Calculated properties

According to optPBE-vdW, KrF2 (Fm-3m) (at 4 GPa) (remark: doubtful: it includes the strain energy of another functional's geometry) has a ΔH relative to I4/mmm of 672.0 meV per atom.
At the LAK level, CeMg2Si2-type Pd2BaAs2 (at 3 GPa) (remark: doubtful: it includes the strain energy of another functional's geometry) shows a ΔH relative to I4/mmm of -35.21 meV per atom.
At the DFT (LDA) level, HgI (P63mc) (at 0.5 GPa) (remark: doubtful: it includes the strain energy of another functional's geometry) shows a ΔH relative to I4/mmm of 302.1 meV per atom.
At the MACE-MPA-0 (machine-learned potential) level, InS (F-43m) (at 1.5 GPa) shows a ΔH relative to I4/mmm of 247.3 meV per atom.